rhombohedral ordered In$_{0.8}$Ga$_{0.2}$As$_{0.6}$Sb$_{0.4}$ (11$\bar{2}$0) surface (R3m), film 6.6 angstroms in thickness
functional: MACE-MPA-0 (machine-learned potential)
surface energy σ: 0.40 J m-2

orthorhombic Ti$_{5}$TaCo$_{6}$ (010) surface (Cmmm), film 18.8 angstroms in thickness
functional: DFT-PBEsol
surface energy σ: 2.01 J m-2

RbSr2TaO5 (Immm), (010) surface, 12.5 Å film
functional: r2SCAN+rVV10
surface energy σ: 1.22 J m-2

tetragonal LaPtPdGa$_{2}$ (100) surface (P4/nmm), film 8.6 angstroms in thickness
functional: PET-OMat-S (machine-learned potential)
surface energy σ: 0.97 J m-2

tetragonal Ba$_{5}$Mg (110) surface (P4/mmm), film 9.2 angstroms in thickness
functional: AM05
remark: doubtful: it includes the strain energy of another functional's geometry
surface energy σ: 0.51 J m-2

tetragonal IrRh$_{2}$Pt (110) surface (P4/mmm), film 5.7 angstroms in thickness
functional: TM
remark: doubtful: it includes the strain energy of another functional's geometry
surface energy σ: 3.01 J m-2

monoclinic RuAsSe (001) surface (P2$_{1}$), film 8.5 angstroms in thickness
functional: DFT-PBEsol
surface energy σ: 1.09 J m-2

Sc2Cu2Sn (Cmmm), (110) surface, 11.8 Å film
functional: hybrid DFT (HSE06)
remark: doubtful: it includes the strain energy of another functional's geometry
surface energy σ: 1.49 J m-2

IrInO4 (P21/c), (001) surface, 7.8 Å film
functional: DFT (r2SCAN)
surface energy σ: 1.53 J m-2

tetragonal Zr$_{5}$RuFe$_{4}$ (101) surface (P4/mmm), film 12.4 angstroms in thickness
functional: PET-OMat-S (machine-learned potential)
surface energy σ: 2.22 J m-2

cubic IrSn$_{2}$ (311) surface (Fm$\bar{3}$m), film 5.7 angstroms in thickness
functional: PET-OMat-S (machine-learned potential)
surface energy σ: 0.98 J m-2

monoclinic Hg$_{3}$ZrSe$_{2}$Br$_{6}$ (001) surface (P2$_{1}$/c), film 13.5 angstroms in thickness
functional: DFT (r2SCAN)
surface energy σ: 0.26 J m-2

tetragonal Fe$_{2}$Co$_{3}$Pt$_{5}$ (110) surface (P4/mmm), film 5.7 angstroms in thickness
functional: EAM (force field)
surface energy σ: 2.60 J m-2

HfNi7As2 (I4/mmm), (100) surface, 7.4 Å film
functional: DFT-PBEsol
surface energy σ: 1.67 J m-2

RuPdZnGa (F-43m), (110) surface, 6.4 Å film
functional: DFT (r2SCAN)
surface energy σ: 1.73 J m-2

tetragonal Ag$_{4}$Cu (101) surface (P4/nmm), film 11.3 angstroms in thickness
functional: PET-OMat-S (machine-learned potential)
surface energy σ: 0.92 J m-2

orthorhombic ordered Cd$_{0.8}$Hg$_{0.2}$Se$_{0.2}$Te$_{0.8}$ (100) surface (Imm2), film 9.1 angstroms in thickness
functional: HSE12
remark: doubtful: it includes the strain energy of another functional's geometry
surface energy σ: 0.21 J m-2

tetragonal YbFe$_{4}$Ge$_{2}$ (100) surface (P4$_{2}$/mnm), film 10.6 angstroms in thickness
functional: DFT-PBEsol
surface energy σ: 1.94 J m-2

tetragonal V$_{2}$MoPd (110) surface (P4/mmm), film 4.3 angstroms in thickness
functional: vdW-DF3-opt2
remark: doubtful: it includes the strain energy of another functional's geometry
surface energy σ: 2.38 J m-2

tetragonal WFe$_{2}$Al (110) surface (P4/mmm), film 12.1 angstroms in thickness
functional: DFT (r2SCAN)
surface energy σ: 2.66 J m-2

orthorhombic ordered Hf$_{0.5}$Zr$_{0.5}$AsS (100) surface (Imm2), film 5.3 angstroms in thickness
functional: hybrid DFT (HSE06)
remark: doubtful: it includes the strain energy of another functional's geometry
surface energy σ: 1.23 J m-2

cubic La$_{2}$NiGa$_{6}$ (111) surface (Fm$\bar{3}$m), film 5.1 angstroms in thickness
functional: DFT (r2SCAN)
surface energy σ: 1.08 J m-2

tetragonal Y$_{5}$Sn$_{3}$ (101) surface (I4/mcm), film 5.4 angstroms in thickness
functional: hybrid DFT (HSE06)
remark: doubtful: it includes the strain energy of another functional's geometry
surface energy σ: 0.97 J m-2

tetragonal LaRuGe$_{3}$ (100) surface (I4mm), film 4.4 angstroms in thickness
functional: DFT (r2SCAN)
surface energy σ: 1.18 J m-2

tetragonal NpRh$_{2}$Ge$_{2}$ (100) surface (I4/mmm), film 4.0 angstroms in thickness
functional: DFT (LDA)
remark: doubtful: it includes the strain energy of another functional's geometry
surface energy σ: 1.73 J m-2

rhombohedral Cu$_{4}$Al$_{3}$ (11$\bar{2}$0) surface (R3m), film 5.4 angstroms in thickness
functional: DFT (r2SCAN)
surface energy σ: 1.31 J m-2

tetragonal Ti$_{2}$As (001) surface (I4/mmm), film 14.1 angstroms in thickness
functional: BEEF-vdW
surface energy σ: 1.61 J m-2

Al2B3P4As (R3m), (11-20) surface, 3.5 Å film
functional: r2SCAN+D4
surface energy σ: 0.77 J m-2

hexagonal Hf$_{4}$ZnInC$_{2}$ (11$\bar{2}$0) surface (P$\bar{6}$m2), film 4.9 angstroms in thickness
functional: DFT-PBEsol
surface energy σ: 2.32 J m-2

orthorhombic Pd$_{3}$Ag$_{4}$ (100) surface (Immm), film 5.6 angstroms in thickness
functional: EAM (force field)
surface energy σ: 1.35 J m-2

orthorhombic Fe$_{5}$PtPdNi$_{3}$ (010) surface (Amm2), film 3.6 angstroms in thickness
functional: hybrid DFT (HSE06)
remark: doubtful: it includes the strain energy of another functional's geometry
surface energy σ: 1.90 J m-2

monoclinic TiTa$_{2}$Nb$_{2}$ (100) surface (C2/m), film 6.7 angstroms in thickness
functional: hybrid DFT (HSE06)
remark: doubtful: it includes the strain energy of another functional's geometry
surface energy σ: 2.93 J m-2